First-principles data

r2SCAN with spin–orbit coupling run on CuMnSeS [R3m] finished: orbital magnetic moment of copper with spins along [423] = 0.007 Bohr magnetons, orbital magnetic moment of manganese with spins along [423] = 0.004 Bohr magnetons, orbital magnetic moment of selenium with spins along [423] = 0.007 Bohr magnetons, orbital magnetic moment of manganese with spins along the b axis = 0.010 Bohr magnetons, orbital magnetic moment of selenium with spins along the b axis = 0.010 Bohr magnetons